Computed values

With hybrid DFT (HSE06), we obtain for the (100) surface of Cs2UO4 (I4/mmm) (8.7 Å film) an avg. NN distance rNN of 2.302 Å, a slab thickness between the outermost nuclei of 6.819 Å and a closest atom–atom distance of 1.832 Å. Calculations on La_Sc in Ga3 Rh1 Sc3 Si2 (#157) (1 of 9 replaced) with hybrid DFT (HSE06) (remark: doubtful: it includes the strain energy of another functional's geometry) yield a substitution energy of 0.87 eV. With DFT (r2SCAN), we obtain for Vac_S (q = 0) (6-fold site) in Ba6 S8 Zr1 (#225) (30 atoms per supercell) a mean outward relaxation of the nearest neighbours around the defect of 0.007 Å and a largest host-atom relaxation distance of 0.014 Å. With DFT (r2SCAN), we obtain for ordered Sr0.5Ca0.5Mg2Al2N4 (#1) a cell volume per atom of 12.1 Å³ per atom. With DFT (r2SCAN), we obtain for Mn_Ta in Mo1 N1 Ta1 (#129) (1 of 8 replaced) a lattice parameter a of 3.083 Å, a unit-cell edge length c of 7.774 Å, a ⟨d⟩ from the doped site to its 5 NNs of 2.300 Å and a relative change in volume per atom of -0.124 %. Calculations on the (110) surface of HfPdZn2 (F-43m) (4.4 Å film) with DFT (PBEsol) yield a surface energy σ of 1.56 J/m2. With DFT (PBEsol), we obtain for Vac_Pt (q = 0) in In4 Pd3 Pt1 (#166) (32 atoms per supercell) a density of electronic states g(E) within roughly 0.4 eV on either side of the Fermi level of 0.387 states/eV per atom. With DFT (PBEsol), we obtain for Sr2InGa3S8 (P222) an onset of the high-absorption region (α ≥ 10/μm) of 3.272 eV, an optical reflectance for 589 nm light of 21.44 %, a n(589 nm) of 2.725, an optical extinction coefficient at a wavelength of 589 nm of 0.000, a n(193 nm) of 2.189 and an optical extinction coefficient at a wavelength of 193 nm of 2.251. With hybrid DFT (HSE06), we obtain for a (110) slab of rocksalt SrPo (t_film = 11.9 Å) an avg. NN distance rNN of 3.355 Å, a slab thickness between the outermost nuclei of 9.838 Å and a closest atom–atom distance of 3.282 Å. Calculations on the (010) surface of W2Si (Fddd) (6.3 Å film) with hybrid DFT (HSE06) yield a computed bandgap of 0.00 eV. With PET-OMat-S (machine-learned potential), we obtain for a neutral Sn vacancy in Sr2SnSb2 (P4/mbm) (30-atom cell, from the pure elements) a formation energy of 0.17 eV. Calculations on a (100) slab of Pd2 V1 (#71) (t_film = 4.0 Å) with DFT (PBEsol) yield a work function of 4.67 eV.